Compound; System; Method; Remark; Result
hydroxylated rutile SnO2(110), with 4.7 terminal OH and 4.7 bridging OH per nm²; ordered monolayer of the aminosilane C16H37NSi (O-H* + R-SiMe2(NMe2) → O-SiMe2R* + HNMe2, R = dodecyl), areal density 3.11 nm⁻², 2-molecule supercell; BEEF-vdW on rev-vdW-DF2 geometries; "this kind of calculation missed its lab check; sensitive to the slab's thickness; such changes were mostly too negative"; Φ_coated − Φ_uncoated (step in E_vac at zero band bending) -0.36 eV
bare Ni(111); ordered monolayer of the phosphonic acid C6H7O3P (R-PO(OH)2 → RPO3* + H2, R = phenyl), 4.81 molecules per nm², 2 per cell; optB88-vdW on rev-vdW-DF2 geometries; "this kind of calculation missed its lab check; such changes were mostly too negative; noisy by about 0.05 eV"; change in work function after coating (Δφ) -1.30 eV